Calculated properties

formula; symmetry; functional; compression modulus [GPa]
Ni2Al3; P-3m1, #164; r²SCAN; 145